Computed values

## clean α-Al₂O₃(0001) surface, Zn atom (in CH3Zn; bonded to C, and to 2 O of the surface) of reacted ZnMe2 (split into CH3Zn (on O) and CH3 (on Al)), at a coverage of 0.73/nm²
r²SCAN ΔSCF on r²SCAN+rVV10 geometries results
remark: not checked against measurements; other products may be lower
core-level Zn 2p3/2 binding-energy shift (relative to Zn bonded to 2 C in gaseous ZnMe2): -2.23 eV
initial-state part of the Zn 2p3/2 shift (relative to Zn bonded to 2 C in gaseous ZnMe2): -1.38 eV
final-state (screening) part of the Zn 2p3/2 shift (relative to Zn bonded to 2 C in gaseous ZnMe2): -0.85 eV

## clean Cu(111), Zn atom (in CH3Zn; bonded to C, and to 3 Cu of the surface) of reacted ZnMe2 (split into CH3Zn (on Cu) and CH3 (on Cu)), at a coverage of 1.14/nm²
RPBE ΔSCF on r²SCAN+rVV10 geometries results
remark: not checked against measurements; other products may be lower
core-level Zn 2p3/2 binding-energy shift (relative to Zn bonded to 2 C in gaseous ZnMe2, after adding the adsorbate-free surface's work function): -2.66 eV

## amorphous InGaZnO₄ with a surface OH density of 6.9 nm⁻², surface Zn atom (bonded to 3 O, and to N of the adsorbate; 1.2 Å below the adsorbate-free surface's top heavy atom) beside intact adsorbed pyridine, at a coverage of 0.86/nm²
PBEsol ΔSCF on r²SCAN+rVV10 geometries results
remark: its lab check passed, but had no case like this; one small patch, and a learned potential made the glass; the surface is metastable, as it has a lower form; a bond of the surface opens
core-level Zn 2p3/2 binding-energy shift (relative to the substrate's own line): 0.03 eV

## (0001)-oriented wurtzite-phase ZnO, surface-hydroxylated to 5.6 bridging OH groups/nm², surface Zn atom (bonded to 3 O, and to Cl of the adsorbate; 1.3 Å below the adsorbate-free surface's top heavy atom; one of 2 alike) beside the adsorbed product of the step O-H* + HfCl4 → O-HfCl3* + HCl, at a coverage of 0.92/nm²
HSE06 ΔSCF on r²SCAN+rVV10 geometries results
remark: its lab check passed, but had no case like this; the slab has an unscreened polarization field; the slab's own field lowers the top's lines by roughly 0.2 eV against the substrate's; the product may have lower forms
core-level Zn 2p3/2 binding-energy shift (relative to the substrate's own line): 0.35 eV